We ran GGA-PBEsol on GaHfIr$_2$ [I4/mmm] (-2.4% biaxial (001) strain at constant perpendicular cell length) (remark: without LO-TO splitting) and found that its highest optical phonon frequency at Γ is 219 cm-1.

When Al$_2$GaInN$_4$ [R$\bar{3}$m] (P = 10 GPa) is calculated with r²SCAN (remark: without LO-TO splitting), the highest optical phonon frequency at Γ is 784 cm-1.

We ran GGA-PBEsol on Hf$_2$Ir$_6$Pt$_3$Zr [C2/m] (biaxially strained by +0.75% in the (001) plane) (remark: without LO-TO splitting) and found that its highest optical phonon frequency at Γ is 217 cm-1.

When AlO$_3$Y [P2$_1$/m] is calculated with HSE (remark: without LO-TO splitting), the highest optical phonon frequency at Γ is 788 cm-1.

We ran LDA on GeIn$_2$Te$_4$ [R$\bar{3}$m] (remark: without LO-TO splitting) and found that its highest optical phonon frequency at Γ is 161 cm-1.

When MgGa2 [R-3m] is calculated with HSE (remark: without LO-TO splitting), the highest optical phonon frequency at Γ is 274 cm-1.

When Na3Sr3AsSb2 [P-62m] (at 6 GPa) is calculated with LDA (remark: without LO-TO splitting), the highest optical phonon frequency at Γ is 250 cm-1.

We ran GGA-PBEsol on GaIn$_4$P$_5$ [I$\bar{4}$] (remark: without LO-TO splitting) and found that its highest optical phonon frequency at Γ is 351 cm-1.

We ran HSE on Mo2C [P-3m1] (remark: without LO-TO splitting) and found that its highest optical phonon frequency at Γ is 633 cm-1.

When hcp Ir [P63/mmc] (+3.6% biaxial strain in the (11-20) plane, other dimensions held) is calculated with GFN1-xTB (tight binding) (remark: without LO-TO splitting), the highest optical phonon frequency at Γ is 71 cm-1.

We ran GGA-PBEsol on Al4P3As [R-3m] (remark: without LO-TO splitting) and found that its highest optical phonon frequency at Γ is 358 cm-1.

We ran GGA-PBEsol on CaMgSn2O6 [Imm2] (remark: without LO-TO splitting) and found that its highest optical phonon frequency at Γ is 717 cm-1.

We ran HSE on Ag$_2$CaIn [Fm$\bar{3}$m] (P = 1.5 GPa) (remark: without LO-TO splitting) and found that its highest optical phonon frequency at Γ is 203 cm-1.

We ran r²SCAN on BIr$_2$ [Pnnm] (remark: without LO-TO splitting) and found that its highest optical phonon frequency at Γ is 612 cm-1.

When MoTa$_2$ [P$\bar{3}$m1] is calculated with EAM (force field) (remark: without LO-TO splitting), the highest optical phonon frequency at Γ is 213 cm-1.

When Ag$_2$BiCl$_6$Tl [R3] (biaxially strained by +3% in the (0001) plane) is calculated with GGA-PBEsol (remark: without LO-TO splitting), the highest optical phonon frequency at Γ is 248 cm-1.